DFT results

crystal & space group & theory & volume [Å³ per atom] \\
\hline
tribarium tungstate (Ba3WO6) & Fm-3m, no. 225 & vdW-DF & 18.4 \\